| Compound | Space group | Case | Method | Remark | Result |
|---|---|---|---|---|---|
| NiAl | Pm-3m, #221 | substitutional zinc on the aluminum site (Zn_Al) | RPBE | not checked against measurements | formation energy above that of the most favorable Zn site, at the Ni-rich extreme where the formation energy of a native defect falls to zero 0.00 eV; formation energy above that of the most favorable Zn site, at the Al-rich extreme where the formation energy of a native defect falls to zero 0.17 eV; formation energy above that of the most favorable Zn site, for chemical potentials at the middle of their allowed range 0.00 eV |
| CoSi2 | Fm-3m, #225 | substitutional zinc on the silicon site (Zn_Si) | PBEsol | not checked against measurements | formation energy above that of the most favorable Zn site, at the Co-rich extreme where the formation energy of a native defect falls to zero 0.00 eV; formation energy above that of the most favorable Zn site, at the Si-rich extreme where the formation energy of a native defect falls to zero 1.02 eV; formation energy above that of the most favorable Zn site, for chemical potentials at the middle of their allowed range 0.38 eV |